- gaseous SeCl(OtBu): PBE0-D3(BJ) d_Se-Cl (central atom-ligand bond) 2.174 angstrom, d_Se-O (central atom-ligand bond) 1.760 angstrom, IAO atomic charge at the Se center 0.53 e, Bader charge of the central Se atom 0.81 e